Calculated properties

amorphous InGaZnO4 cooled from the melt at 3 K/ps, O atom (bonded to 3 In and 1 Zn; 2.58 Å from the defect) at an O vacancy with one H 4.4 Å away (charge +1; as H on metal; the missing O was bonded to 2 Ga and 1 Zn; the metals nearest to the vacant site are Ga at 1.8 Å, Ga at 2.0 Å, Zn at 2.7 Å, Zn at 2.9 Å and Zn at 3.2 Å) by r²SCAN (remark: such values missed their lab check; a learned potential made the glass) → nuclear quadrupole coupling constant C_Q of ¹⁷O 1.82 MHz, asymmetry η_Q of the quadrupole coupling tensor 0.84
amorphous Ga-Zn mixed oxide with a molar Ga-to-Zn ratio of 2:1, O atom (bonded to 3 Ga at 1.85 to 1.89 Å), sample 5, generated by quenching, no defect introduced by r²SCAN (remark: such values missed their lab check; a learned potential made the glass) → nuclear quadrupole coupling constant C_Q of ¹⁷O 6.27 MHz, asymmetry η_Q of the quadrupole coupling tensor 0.57
amorphous In-Ga-Zn oxide (In:Ga:Zn = 2:3:1), O atom (bonded to 1 In, 1 Ga and 2 Zn at 1.96 to 2.12 Å), defect-free, quenched sample 3 by r²SCAN (remark: such values missed their lab check; a learned potential made the glass) → nuclear quadrupole coupling constant C_Q of ¹⁷O -0.94 MHz, asymmetry η_Q of the quadrupole coupling tensor 0.59
amorphous In-Zn mixed oxide with a molar In-to-Zn ratio of 5:1, O atom (bonded to 3 In and 1 Zn; 3.69 Å from the defect) at interstitial H (charge +1; as a hydroxyl; nearest metals Zn at 2.4 Å, In at 2.6 Å, In at 2.7 Å, In at 3.0 Å and In at 3.1 Å) by HSE06 on r2SCAN geometries (remark: such values missed their lab check; a learned potential made the glass) → nuclear quadrupole coupling constant C_Q of ¹⁷O 3.79 MHz